| Compound | Space group | Theory | Net magnetic moment [μB/atom] |
|---|---|---|---|
| Ba4Pd3O9 | P1, no. 1 | DFT (r2SCAN) | 0.00 |
| NbCoAu | Cmcm | DFT (r2SCAN) | 0.00 |
| Sr4Al3Ge | Pmm2, no. 25 | DFT (r2SCAN) | 0.07 |
| ordered LaGe0.75Si0.25 | Pmm2, no. 25 | DFT (r2SCAN) | 0.00 |
| Ti4CrRu3 | P4/mmm, no. 123 | DFT (r2SCAN) | 0.00 |
| Rb2PaF6 | P4_2/mnm, no. 136 | DFT (r2SCAN) | 0.11 |
| PuAl4 | Imma | DFT (r2SCAN) | 0.00 |
| CeFe2F8 | Cm, no. 8 | r2SCAN+U | 0.00 |
| RbNpI4 | P-1 | r2SCAN+rVV10 | 0.67 |
| Y3MnPt12 | P4/mmm, no. 123 | DFT (r2SCAN) | 0.00 |
| UV2Se6 | C2/m, no. 12 | r2SCAN+rVV10 | 0.44 |
| MgTiCu4In2 | P4/mmm, no. 123 | DFT (r2SCAN) | 0.00 |
| MgCoCl4 | P2/m, no. 10 | r2SCAN+U+rVV10 | 0.00 |
| CaCoNiGe2 | I-4m2, no. 119 | DFT (r2SCAN) | 0.00 |
| Sr2MnPt3Sn4 | P-4m2, no. 115 | DFT (r2SCAN) | 0.38 |
| Cs2TlYbF6 | Fm-3m, no. 225 | DFT (r2SCAN) | 0.10 |